DFT results

compound	symmetry	theory	result
hexagonal Ti5GaSb3	P6_3/mcm	r2SCAN meta-GGA	computed band-gap energy (incl. SOC) 0.00 eV
monoclinic CuCrZrS4	P2/m	r2SCAN meta-GGA	largest sphere-integrated spin magnetic moment 2.76 μ_B